Computed values

With RS-DDH+SOC, we obtain for BaSr2O3 in C2/c a calculated band gap of 4.99 eV.
Calculations on GeS₄Sb₂ in R3m with rev-vdW-DF2 yield a volume of 23.3 Å³/atom.